Calculated properties

According to HSE06 with spin–orbit coupling, n-type carriers in triclinic Zr3Lu4O12 (P1, No. 1) has a Seebeck coefficient at 600 K and a carrier concentration of 1e+18 cm⁻³ of -757 μV K⁻¹, a Seebeck coefficient at 600 K and a carrier concentration of 1e+19 cm⁻³ of -558 μV K⁻¹, a Seebeck coefficient at 600 K and a carrier concentration of 1e+20 cm⁻³ of -361 μV K⁻¹ and a Seebeck coefficient at 600 K and a carrier concentration of 1e+21 cm⁻³ of -167 μV K⁻¹.
According to HSE06 with spin–orbit coupling, n-type carriers in trigonal ordered Mg0.5Zn0.5Se (P3m1, No. 156) has a Seebeck coefficient at 600 K and a carrier concentration of 1e+18 cm⁻³ of -354 μV K⁻¹, a Seebeck coefficient at 600 K and a carrier concentration of 1e+19 cm⁻³ of -170 μV K⁻¹ and a Seebeck coefficient at 600 K and a carrier concentration of 1e+20 cm⁻³ of -52 μV K⁻¹.
According to r2SCAN with spin–orbit coupling, n-type carriers in orthorhombic MgCaO2 (Pnma, No. 62) has a Seebeck coefficient at 600 K and a carrier concentration of 1e+18 cm⁻³ of -490 μV K⁻¹, a Seebeck coefficient at 600 K and a carrier concentration of 1e+19 cm⁻³ of -296 μV K⁻¹, a Seebeck coefficient at 600 K and a carrier concentration of 1e+20 cm⁻³ of -136 μV K⁻¹ and a Seebeck coefficient at 600 K and a carrier concentration of 1e+21 cm⁻³ of -55 μV K⁻¹.
According to r2SCAN with spin–orbit coupling, n-type carriers in ABW-type AlCsSiO4 has a Seebeck coefficient at 600 K and a carrier concentration of 1e+18 cm⁻³ of -476 μV K⁻¹, a Seebeck coefficient at 600 K and a carrier concentration of 1e+19 cm⁻³ of -281 μV K⁻¹ and a Seebeck coefficient at 600 K and a carrier concentration of 1e+20 cm⁻³ of -111 μV K⁻¹.
At the HSE06 with spin–orbit coupling level, electrons in ScInF6 (R-3) shows a Seebeck coefficient at 600 K and a carrier concentration of 1e+18 cm⁻³ of -535 μV K⁻¹, a Seebeck coefficient at 600 K and a carrier concentration of 1e+19 cm⁻³ of -338 μV K⁻¹, a Seebeck coefficient at 600 K and a carrier concentration of 1e+20 cm⁻³ of -157 μV K⁻¹ and a Seebeck coefficient at 600 K and a carrier concentration of 1e+21 cm⁻³ of -67 μV K⁻¹.
According to r2SCAN with spin–orbit coupling, electrons in CaScO(BO3) (Pnma) has a Seebeck coefficient at 600 K and a carrier concentration of 1e+18 cm⁻³ of -721 μV K⁻¹, a Seebeck coefficient at 600 K and a carrier concentration of 1e+19 cm⁻³ of -523 μV K⁻¹, a Seebeck coefficient at 600 K and a carrier concentration of 1e+20 cm⁻³ of -325 μV K⁻¹ and a Seebeck coefficient at 600 K and a carrier concentration of 1e+21 cm⁻³ of -133 μV K⁻¹.
According to HSE06 with spin–orbit coupling, valence-band holes in rhombohedral K3SbSe4 (R3c, No. 161) has a Seebeck coefficient at 600 K and a carrier concentration of 1e+18 cm⁻³ of 682 μV K⁻¹, a Seebeck coefficient at 600 K and a carrier concentration of 1e+19 cm⁻³ of 484 μV K⁻¹, a Seebeck coefficient at 600 K and a carrier concentration of 1e+20 cm⁻³ of 291 μV K⁻¹ and a Seebeck coefficient at 600 K and a carrier concentration of 1e+21 cm⁻³ of 124 μV K⁻¹.
According to r2SCAN with spin–orbit coupling, n-type carriers in palmierite (K2PbS2O8) has a Seebeck coefficient at 600 K and a carrier concentration of 1e+18 cm⁻³ of -779 μV K⁻¹, a Seebeck coefficient at 600 K and a carrier concentration of 1e+19 cm⁻³ of -581 μV K⁻¹, a Seebeck coefficient at 600 K and a carrier concentration of 1e+20 cm⁻³ of -382 μV K⁻¹ and a Seebeck coefficient at 600 K and a carrier concentration of 1e+21 cm⁻³ of -184 μV K⁻¹.